DFT results

Compound, Case, Functional, Remark, Lower limit of log10 of the uptake rate on Ru(0001) over that on ZrO2 (150 °C), Upper limit of log10 of the uptake rate on Ru(0001) over that on ZrO2 (150 °C)
"bare Ru(0001) versus hydroxylated monoclinic ZrO2(-111), with 4.5 bridging OH per nm²", "initial uptake of tricarbonyl(trimethylenemethane)ruthenium after the inhibitor (dimethylamino)trimethylsilane (100 Pa; a layer with a one-molecule gap in each cell wherever it stays), precursor at 10 Pa", transition-state theory on r2SCAN+rVV10 (no better than guessing on published processes), "this method missed its lab check on sticking probabilities; first steps on ideal surfaces, not a film's selectivity; the limits are for a further step that takes 1 s or no time; this approach missed its lab check on selectivity; uptake on Ru(0001) may be too high", 10.4, 17.6